Simulation summary

- Cd6S2Te3Se [P1]: Stillinger-Weber (force field) Voigt–Reuss–Hill shear modulus 26.10 GPa, Young's modulus (Voigt–Reuss–Hill average) 66.46 GPa, polycrystalline Poisson's ratio ν (Hill average) 0.273, aggregate compressional wave velocity V<sub>P</sub> 3.862 km/s, polycrystalline shear wave velocity 2.157 km/s, elastic-constant Debye temperature T<sub>D</sub> 231.1 K